Simulation summary

When the SrLa$_4$Ag$_5$(1 1 0) surface (space group P4/mmm) (8.0 Å film) is calculated with hybrid DFT (HSE06) (remark: doubtful: it includes the strain energy of another functional's geometry), the surface energy γ is 0.7 J/m2.
When the Mn$_2$Bi$_3$(0001) surface (space group R$\bar{3}$c) (8.7 Å film) is calculated with hybrid DFT (HSE06) (remark: doubtful: it includes the strain energy of another functional's geometry), the surface energy γ is 0.7 J/m2.
We ran PET-OMat-S (machine-learned potential) on the Mo$_6$Ni$_7$(10$\bar{1}$1) surface (space group R$\bar{3}$m) (12.1 Å film) and found that its surface energy γ is 2.7 J/m2.
When the (11-20) surface of BaBePH (space group P3m1) (17.9 Å film) is calculated with PET-MAD-S 1.6 (machine-learned potential), the surface energy γ is 0.6 J/m2.